Computed values

1. amorphous InZnO_x (In/Zn = 1/3), Zn atom (bonded to 4 O; 3.49 Å from the defect) at an O vacancy with one H 3.5 Å away (charge -1; as H on metal; the missing O was bonded to 1 In and 3 Zn; the metals nearest to the vacant site are Zn at 1.5 Å, Zn at 2.0 Å, Zn at 2.1 Å, In at 2.1 Å and In at 3.5 Å): DFT-r2SCAN (remark: not checked against measurements; a learned potential made the glass; it may ionize in a larger cell; metals trap two of the electrons, and in HSE06 such forms are almost never as stable as charge +1; without the cell's charged background, about 0.2 eV higher per unit of positive charge; with the core hole its sign may differ) initial-state ΔBE(Zn 1s) vs. the Zn mean in the defect-free film -0.23 eV, defect-induced initial-state shift in the Zn 1s binding energy of the same atom -0.02 eV